First-principles data

Compound, Symmetry, System, Theory, Remark, Result
C₂CaHgO₆, #148, -, AM05+U, -, directional harmonic mean hole mass ⟨1/mh*⟩⁻¹ 1.856 m_0
CN₂Nb₂Ti, #107, uniaxial [001] strain of +0.8%, PET-OMat-S (machine-learned potential), -, mean atomic volume 10.9 Å^3/atom
Zr3Si5C8, P-4, +0.5% biaxial strain in the (100) plane, LDA, doubtful: the gap is so narrow that the bands may be inverted, conduction-band effective mass 0.44 m_0
ordered ScGa₀.₅Al₀.₅O₃, #187, "+1.6% strain along the [0001] axis, no transverse cell relaxation", PBEsol, -, calculated band-gap energy 3.05 eV
ordered Ga₀.₅Al₀.₅, #39, -, MACE-MPA-0 (machine-learned potential), -, heat of formation 0.07 eV/atom
AsInPSb, #25, -, PET-OMat-S (machine-learned potential), -, heat of formation 0.02 eV/atom
NbW3S7Se, Pm, -, rVV10, doubtful: it includes the strain energy of another functional's geometry, heat of formation -0.87 eV/atom
IrMn, #123, "+3% strain along the [110] axis, no transverse cell relaxation", LDA, doubtful, net magnetization 0.43 μB per atom